Calculated properties

WMoSeTe3 (P3m1), at 3 GPa by HSE06@PBE => calculated bandgap 0.85 eV
orthorhombic SiS2 by HSE06 => calculated bandgap 3.72 eV
ordered Sn0.25Si0.75O2 (Cmmm, No. 65) by HSE06@PBE => calculated bandgap 5.39 eV
InBAl2N4 (P-42m, No. 111) by HSE06 => calculated bandgap 3.24 eV
ordered Cs0.5Rb0.5CdF3 (Fm-3m, No. 225) by HSE06@PBE => calculated bandgap 5.10 eV
BaZrO3 (I4/mcm, No. 140) by HSE06@PBE => calculated bandgap 5.14 eV [measured: BaZrO3 (cubic perovskite, Pm-3m): band gap = 5.3 eV]
Si8Ge7C (F-43m, No. 216), -1% biaxial strain in the (001) plane by LDA => calculated bandgap 0.00 eV
ZnO (P63/mmc, No. 194) by GW (G0W0@LDA) => calculated bandgap 2.21 eV [measured: ZnO (wurtzite, P63mc): band gap = 3.4 eV (300 K)]
ScGaAl4N6 (Cm, No. 8) by GGA-PBE => calculated bandgap 3.43 eV
Li2PbSi (P63/mmc, No. 194), at 0.5 GPa by GGA-PBE => calculated bandgap 0.00 eV
In2Al2PBi3 (Pmm2, No. 25) by RPBE => calculated bandgap 0.00 eV
ZrCoSb (F-43m), on the lattice of ZrCoBi by GGA-PBE => calculated bandgap 1.03 eV